Computed values

1. Tl2AgIrCl6 (Fm-3m): r²SCAN+SOC spin splitting ΔEVB 0.00 meV, α (VB spin splitting) 0.00 eV Å, spin-orbit-induced spin splitting in the conduction band 0.00 meV, conduction-band spin-splitting constant α 0.00 eV Å
2. CuYOS (Pmmn, No. 59): r²SCAN+SOC spin splitting ΔEVB 0.00 meV, α (VB spin splitting) 0.00 eV Å, spin-orbit-induced spin splitting in the conduction band 0.00 meV, conduction-band spin-splitting constant α 0.00 eV Å
3. Na2Pb2InBr7 (Imm2): r²SCAN+SOC spin splitting ΔEVB 11 meV, α (VB spin splitting) 0.38 eV Å, spin-orbit-induced spin splitting in the conduction band 24 meV
4. YKO2 (R-3m, No. 166): r²SCAN+SOC spin splitting ΔEVB 0.00 meV, α (VB spin splitting) 0.00 eV Å, spin-orbit-induced spin splitting in the conduction band 0.00 meV, conduction-band spin-splitting constant α 0.00 eV Å
5. Cd3RbCl7 (C2/m, No. 12): r²SCAN+SOC spin splitting ΔEVB 0.00 meV, α (VB spin splitting) 0.00 eV Å, spin-orbit-induced spin splitting in the conduction band 0.00 meV, conduction-band spin-splitting constant α 0.00 eV Å
6. PaPdGeH (P3m1): r²SCAN+SOC spin splitting ΔEVB 32 meV, α (VB spin splitting) 0.23 eV Å, spin-orbit-induced spin splitting in the conduction band 110 meV
7. Al3Sr3N5 (P-1, No. 2): r²SCAN+SOC spin splitting ΔEVB 0.00 meV, α (VB spin splitting) 0.00 eV Å, spin-orbit-induced spin splitting in the conduction band 0.00 meV, conduction-band spin-splitting constant α 0.00 eV Å
8. C14H13NO3S (P-1, No. 2): r²SCAN+SOC spin splitting ΔEVB 0.00 meV, α (VB spin splitting) 0.00 eV Å, spin-orbit-induced spin splitting in the conduction band 0.00 meV, conduction-band spin-splitting constant α 0.00 eV Å
9. Ni2RaS4 (P2_1/m, No. 11): r²SCAN+SOC spin splitting ΔEVB 0.00 meV, α (VB spin splitting) 0.00 eV Å, spin-orbit-induced spin splitting in the conduction band 0.00 meV, conduction-band spin-splitting constant α 0.00 eV Å
10. CuCs2Sb (Cmcm, No. 63): r²SCAN+SOC spin splitting ΔEVB 0.00 meV, α (VB spin splitting) 0.00 eV Å, spin-orbit-induced spin splitting in the conduction band 0.00 meV, conduction-band spin-splitting constant α 0.00 eV Å
11. Ba3Hf2Se7 (I4/mmm): r²SCAN+SOC spin splitting ΔEVB 0.00 meV, α (VB spin splitting) 0.00 eV Å, spin-orbit-induced spin splitting in the conduction band 0.00 meV, conduction-band spin-splitting constant α 0.00 eV Å
12. In3NbCs7As5 (P-1, No. 2): r²SCAN+SOC spin splitting ΔEVB 0.00 meV, α (VB spin splitting) 0.00 eV Å, spin-orbit-induced spin splitting in the conduction band 0.00 meV, conduction-band spin-splitting constant α 0.00 eV Å
13. BeMoN2 (P63mc): r²SCAN+SOC spin splitting ΔEVB 0.00 meV, α (VB spin splitting) 0.10 eV Å, spin-orbit-induced spin splitting in the conduction band 27 meV
14. RhRbSeS (R3m, No. 160): r²SCAN+SOC spin splitting ΔEVB 29 meV, spin-orbit-induced spin splitting in the conduction band 20 meV
15. Li2OHI (Pnma, No. 62): r²SCAN+SOC spin splitting ΔEVB 0.00 meV, α (VB spin splitting) 0.00 eV Å, spin-orbit-induced spin splitting in the conduction band 0.00 meV, conduction-band spin-splitting constant α 0.00 eV Å
16. HgTlO (C2/m, No. 12): r²SCAN+SOC spin splitting ΔEVB 0.00 meV, α (VB spin splitting) 0.00 eV Å, spin-orbit-induced spin splitting in the conduction band 0.00 meV, conduction-band spin-splitting constant α 0.00 eV Å